{"formula": "the reactant complex of the gas-phase reaction MoO2Br2 + HOSiH2OSiH2OH → MoO(OSiH2OSiH2OH)(OH)Br2", "case": "singlet; path: proton relay through the neighboring OH; second reactant: a molecular model of a pair of neighbouring silanols; surface modeled: silica", "xc": "ωB97X-D3(BJ)", "ΔS(298 K, 1 bar) relative to separated reactants [J/(mol K)]": -210.2, "Mo–O bond length (additional bond between the reactants) [angstrom]": 2.25, "Mayer bond order of the additional Mo–O bond between the two reactants": 0.30, "sum of Hirshfeld charges on the atoms of the first reactant [e]": -0.22}
{"formula": "pre-reactive complex in the gas-phase reaction of MoO2Br2 with HOSiH2OSiH2OH to give MoO2(OSiH2OSiH2OH)Br and HBr", "case": "singlet; path: proton relay through the neighboring OH; second reactant: a molecular model of a pair of neighbouring silanols; surface modeled: silica", "xc": "ωB97X-D3(BJ)", "ΔS(298 K, 1 bar) relative to separated reactants [J/(mol K)]": -213.5, "Mo–O bond length (additional bond between the reactants) [angstrom]": 2.40, "Mayer bond order of the additional Mo–O bond between the two reactants": 0.22, "sum of Hirshfeld charges on the atoms of the first reactant [e]": -0.14}
{"formula": "intermediate in the gas-phase ligand metathesis MoBr4 + AlCl3 → MoBr3Cl + AlBrCl2", "case": "triplet spin state, new bonds formed and old bonds not yet broken", "xc": "ωB97X-D3(BJ)", "ΔS(298 K, 1 bar) relative to separated reactants [J/(mol K)]": -156.9, "sum of Hirshfeld charges on the atoms of the first reactant [e]": 0.15, "net spin population on the first reactant fragment": 1.94}
{"formula": "reactant complex of the gas-phase oxidative addition Rh(acac)(cod) + HCl → RhH(acac)(cod)Cl", "case": "singlet; acac: acetylacetonate, cod: 1,5-cyclooctadiene", "xc": "ωB97X-D3(BJ)", "ΔS(298 K, 1 bar) relative to separated reactants [J/(mol K)]": -131.2, "sum of Hirshfeld charges on the atoms of the first reactant [e]": 0.09}
{"formula": "intermediate complex in the gas-phase oxidative addition reaction of Ir(CH2CHCH2)(CO)2 with H2 yielding IrH2(CH2CHCH2)(CO)2", "case": "singlet, both breaking and forming bonds present", "xc": "ωB97X-D3(BJ)", "ΔS(298 K, 1 bar) relative to separated reactants [J/(mol K)]": -110.3, "sum of Hirshfeld charges on the atoms of the first reactant [e]": -0.06}
{"formula": "reactant-complex minimum on the gas-phase potential energy surface for the protolysis AlCl3 + (CH3)2NNH2 → Al(CH3N(CH3)NH)Cl2 + HCl", "case": "spin multiplicity 1", "xc": "ωB97X-D3(BJ)", "ΔS(298 K, 1 bar) relative to separated reactants [J/(mol K)]": -179.4, "sum of Hirshfeld charges on the atoms of the first reactant [e]": -0.34}
{"formula": "the reactant complex of the gas-phase reaction MoO2Br2 + B(OH)(OSiH3)2 → MoO(OB(OSiH3)2)(OH)Br2", "case": "singlet; second reactant: a molecular model of boron's hydroxyl; surface modeled: silica", "xc": "ωB97X-D3(BJ)", "ΔS(298 K, 1 bar) relative to separated reactants [J/(mol K)]": -175.0, "sum of Hirshfeld charges on the atoms of the first reactant [e]": -0.02}
{"formula": "reactant complex of the gas-phase reaction CH3CH2SH + Si(OH)3(Si(OH)3) → SiH(OH)3 + Si(OH)3(SCH2CH3)", "case": "singlet; second reactant: a molecular model of an oxygen vacancy, which is an Si-Si bond; surface modeled: silica", "xc": "ωB97X-D3(BJ)", "ΔS(298 K, 1 bar) relative to separated reactants [J/(mol K)]": -171.3, "sum of Hirshfeld charges on the atoms of the first reactant [e]": 0.06}
{"formula": "the product complex of the gas-phase abstraction MoF5 + CH3 → MoF4 + CH3F", "case": "triplet", "xc": "ωB97X-D3(BJ)", "ΔS(298 K, 1 bar) relative to separated reactants [J/(mol K)]": -126.4, "sum of Hirshfeld charges on the atoms of the first reactant [e]": -0.24, "net spin population on the first reactant fragment": 1.99}
{"formula": "intermediate of the gas-phase reaction MoO2Br2 + SiH3OSiOSiH3 → MoO2(SiBr(OSiH3)2)Br", "case": "singlet, with both the old and the new bonds; second reactant: a molecular model of a twofold Si, which is a silylene; surface modeled: silica", "xc": "ωB97X-D3(BJ)", "ΔS(298 K, 1 bar) relative to separated reactants [J/(mol K)]": -184.9, "sum of Hirshfeld charges on the atoms of the first reactant [e]": -0.18}
{"formula": "reactant complex (RC) of the protolysis SiH2Cl2(g) + N2H4(g) → SiH2ClNHNH2(g) + HCl(g)", "case": "spin multiplicity 1", "xc": "ωB97X-D3(BJ)", "ΔS(298 K, 1 bar) relative to separated reactants [J/(mol K)]": -147.4, "sum of Hirshfeld charges on the atoms of the first reactant [e]": -0.21}
{"formula": "encounter complex for gas-phase conversion of BBr3 and SiH3N(CH3)2 into BBr2N(CH3)2 and SiH3Br by ligand exchange", "case": "spin multiplicity 1", "xc": "ωB97X-D3(BJ)", "ΔS(298 K, 1 bar) relative to separated reactants [J/(mol K)]": -196.2, "sum of Hirshfeld charges on the atoms of the first reactant [e]": -0.33}
{"formula": "reactant complex of the gas-phase abstraction Ti(N(CH3)2)4 + CH3 → Ti(CH3NCH2)(N(CH3)2)3 + CH4", "case": "2S+1 = 2", "xc": "ωB97X-D3(BJ)", "ΔS(298 K, 1 bar) relative to separated reactants [J/(mol K)]": -104.1, "sum of Hirshfeld charges on the atoms of the first reactant [e]": -0.01, "net spin population on the first reactant fragment": 0.04}
{"formula": "the product complex of the gas-phase reaction MoOF4 + HOSiH2OSiH2OH → MoO(OSiH2OSiH2OH)F3 + HF", "case": "singlet; second reactant: a molecular model of a pair of neighbouring silanols; surface modeled: silica", "xc": "ωB97X-D3(BJ)", "ΔS(298 K, 1 bar) relative to separated reactants [J/(mol K)]": -183.8, "sum of Hirshfeld charges on the atoms of the first reactant [e]": -0.10}
{"formula": "reactant complex of the gas-phase ligand exchange MoH2Cp2 + Al(C2H5)3 → MoH(C2H5)Cp2 + AlH(C2H5)2", "case": "spin multiplicity 1", "xc": "ωB97X-D3(BJ)", "ΔS(298 K, 1 bar) relative to separated reactants [J/(mol K)]": -195.4, "Mo–Al bond length (additional bond between the reactants) [angstrom]": 3.04, "Mayer bond order of the additional Mo–Al bond between the two reactants": 0.34, "H–Al bond length (additional bond between the reactants) [angstrom]": 2.19, "Mayer bond order of the additional H–Al bond between the two reactants": 0.15, "sum of Hirshfeld charges on the atoms of the first reactant [e]": 0.36}
{"formula": "product complex of the gas-phase ligand exchange Al(CH3CH(CH3)O)(CH3)2 + SiH2Cl2 → Al(CH3)2Cl + SiH2ClOCH(CH3)2", "case": "spin multiplicity 1", "xc": "ωB97X-D3(BJ)", "ΔS(298 K, 1 bar) relative to separated reactants [J/(mol K)]": -204.4, "sum of Hirshfeld charges on the atoms of the first reactant [e]": 0.07}
{"formula": "reactant-complex minimum on the gas-phase potential energy surface for WCl5 + Si(OH)(NH2)3 → W(OSi(NH2)3)Cl4 + HCl", "case": "doublet; second reactant: a molecular model of a silanol on nitride; surface modeled: silicon nitride", "xc": "ωB97X-D3(BJ)", "ΔS(298 K, 1 bar) relative to separated reactants [J/(mol K)]": -187.3, "W–N bond length (additional bond between the reactants) [angstrom]": 2.25, "Mayer bond order of the additional W–N bond between the two reactants": 0.52, "sum of Hirshfeld charges on the atoms of the first reactant [e]": -0.20, "net spin population on the first reactant fragment": 0.98}
{"formula": "reactant complex of the gas-phase abstraction Ru(CH2CHCHCH2)(PhEt) + H → Ru(cyclo[C(CH2CH2)CHCHCHCHCH])(CH2CHCHCH2) + H2", "case": "doublet; PhEt: ethylbenzene", "xc": "ωB97X-D3(BJ)", "ΔS(298 K, 1 bar) relative to separated reactants [J/(mol K)]": -95.4, "Ru–H bond length (additional bond between the reactants) [angstrom]": 1.62, "Mayer bond order of the additional Ru–H bond between the two reactants": 0.82, "sum of Hirshfeld charges on the atoms of the first reactant [e]": 0.11, "net spin population on the first reactant fragment": 0.91}
{"formula": "product complex for the gas-phase ligand-exchange reaction RuF5 + SiH2Cl2 → RuHF4 + SiHCl2F", "case": "quartet state", "xc": "ωB97X-D3(BJ)", "ΔS(298 K, 1 bar) relative to separated reactants [J/(mol K)]": -131.0, "sum of Hirshfeld charges on the atoms of the first reactant [e]": -0.28, "net spin population on the first reactant fragment": 3.03}
{"formula": "product complex for the gas-phase ligand-exchange reaction AlF3 + AlH(CH3)2 → AlHF2 + Al(CH3)2F", "case": "spin multiplicity 1", "xc": "ωB97X-D3(BJ)", "ΔS(298 K, 1 bar) relative to separated reactants [J/(mol K)]": -170.9, "F–Al bond length (additional bond between the reactants) [angstrom]": 1.86, "Mayer bond order of the additional F–Al bond between the two reactants": 0.52, "sum of Hirshfeld charges on the atoms of the first reactant [e]": -0.08}
{"formula": "MoCl4···SiCl(NH2)3 product complex formed from MoCl5 and Si(NH2)3 in the gas phase", "case": "triplet; second reactant: a molecular model of a K centre, which is a threefold Si with an unpaired electron; surface modeled: silicon nitride", "xc": "ωB97X-D3(BJ) (ωB97X-V for some structures)", "ΔS(298 K, 1 bar) relative to separated reactants [J/(mol K)]": -211.2}
{"formula": "the reactant complex of the gas-phase oxidative addition Co(CO)3 + SiH2Cl2 → Co(SiH2Cl)Cl(CO)3", "case": "doublet", "xc": "ωB97X-D3(BJ)", "ΔS(298 K, 1 bar) relative to separated reactants [J/(mol K)]": -160.3, "Co–H bond length (additional bond between the reactants) [angstrom]": 1.53, "Mayer bond order of the additional Co–H bond between the two reactants": 0.53, "sum of Hirshfeld charges on the atoms of the first reactant [e]": 0.17, "net spin population on the first reactant fragment": 1.02}
{"formula": "WBr5···SiH2 reactant complex on the gas-phase insertion pathway to W(SiH2Br)Br4", "case": "2S+1 = 2", "xc": "ωB97X-D3(BJ)", "ΔS(298 K, 1 bar) relative to separated reactants [J/(mol K)]": -159.6, "W–H bond length (additional bond between the reactants) [angstrom]": 1.86, "Mayer bond order of the additional W–H bond between the two reactants": 0.43, "sum of Hirshfeld charges on the atoms of the first reactant [e]": 0.04, "net spin population on the first reactant fragment": 1.01}
{"formula": "prereactive complex in the gas-phase abstraction reaction of BCl3 with SiH3 forming BCl2 and SiH3Cl", "case": "2S+1 = 2", "xc": "ωB97X-D3(BJ)", "ΔS(298 K, 1 bar) relative to separated reactants [J/(mol K)]": -143.6, "B–Si bond length (additional bond between the reactants) [angstrom]": 2.24, "Mayer bond order of the additional B–Si bond between the two reactants": 0.53, "sum of Hirshfeld charges on the atoms of the first reactant [e]": -0.15, "net spin population on the first reactant fragment": 0.59}